Calculated properties

the Σ9 (110) twist grain boundary in fcc Cu; RPBE (remark: the same calculation in r2SCAN missed its lab check); grain boundary energy: 0.857 J/m²